{"compound": "BaSrCu4", "space_group": "Immm, No. 71", "method": "r²SCAN", "unscreened plasma energy of free electrons [eV]": 4.19, "least unscreened plasma energy over polarisations [eV]": 3.52, "lowest plasmon [eV]": 6.83, "plasmonic quality −ε1/ε2 at 633 nm": 0.31, "sunlight absorbed by an opaque piece [%]": 42, "daylight through a 10 nm film [%]": 36}
{"compound": "VWMo", "space_group": "Cm, No. 8", "method": "r²SCAN", "electrons per atom (filled shells, V 3d)": 3.9, "band centre from the Fermi level (filled shells, V 3d) [eV]": -1.71, "electrons per atom (filled shells, W 5d)": 5.0, "band centre from the Fermi level (filled shells, W 5d) [eV]": -2.55, "electrons per atom (filled shells, Mo 4d)": 5.3, "band centre from the Fermi level (filled shells, Mo 4d) [eV]": -2.54}
{"compound": "Ti2PtZn", "space_group": "I4/mmm, No. 139", "method": "r²SCAN", "colour CIELAB (L*)": 75, "colour CIELAB (a*)": 4, "colour CIELAB (b*)": 1, "colour CIELAB (C*)": 4}
{"compound": "ScInF4", "space_group": "C2/c, No. 15", "method": "r²SCAN", "gap slope with pressure [meV/GPa]": -164, "calculated gap slope with log volume [eV]": 4.26, "calculated least direct gap slope with log volume [eV]": 4.26, "hydrostatic bulk modulus [GPa]": 26.0}
{"compound": "Ag2Bi2PdO6", "space_group": "C2/m, No. 12", "method": "r²SCAN", "electron density of states mass [m_e]": 0.86, "effective density of conduction states at 300 K [per cm³]": 2e+19, "distance to the next conduction band [eV]": 0.84, "hole mass [m_e]": 2.0, "hole density of states mass [m_e]": 5.7, "effective density of valence states at 300 K [per cm³]": 3.4e+20}
{"compound": "HgSnTeO6", "space_group": "P-31c, No. 163", "method": "r2SCAN with spin–orbit coupling", "r2SCAN gap with the coupling [eV]": 1.01}
{"compound": "FrCuUSe3", "space_group": "Cmcm, No. 63", "method": "r2SCAN+rVV10 shifted to the HSE06 gap", "refractive index at long wavelengths": 2.40, "electronic permittivity": 5.75, "refractive index at 589 nm": 2.64, "birefringence at long wavelengths": 0.318, "birefringence at 589 nm": 0.585, "onset of direct absorption at 1 per μm [eV]": 2.34}
{"compound": "TlCe(CO3)2", "space_group": "C2/c, No. 15", "method": "r2SCAN+U shifted to the HSE06 gap", "refractive index at long wavelengths": 1.73, "electronic permittivity": 2.98, "refractive index at 589 nm": 1.75, "birefringence at long wavelengths": 0.119, "birefringence at 589 nm": 0.124, "Abbe number": 55}
{"compound": "CaB3O5(OH)", "space_group": "Pna21, No. 33", "method": "r2SCAN shifted to the HSE06 gap", "refractive index at 589 nm (along a)": 1.64, "refractive index at 589 nm (along b)": 1.63, "refractive index at 589 nm (along c)": 1.61, "expt.": "CaB3O5(OH) (fabianite, P21/c): refractive index = 1.65 (at 589 nm, greatest principal value), refractive index = 1.6085 (at 589 nm, least principal value)"}
{"compound": "Ca2RhZrO6", "space_group": "P21/c", "method": "r²SCAN", "other spins edge below the valence band top [eV]": 0.24, "other spins edge above the conduction band bottom [eV]": 1.70}
{"compound": "K2AcPuS4", "space_group": "P2/m, No. 10", "method": "HSE06", "calculated least direct gap [eV]": 2.48}
{"compound": "Ca2MgIr2Sn3", "space_group": "Cm", "method": "r²SCAN", "states at the Fermi level per eV per atom of its element (Ca 3d)": 0.29, "states at the Fermi level per eV per atom of its element (Ir 5d)": 0.43, "states at the Fermi level per eV per atom of its element (Sn 5s)": 0.038, "states at the Fermi level per eV per atom of its element (Sn 5p)": 0.40}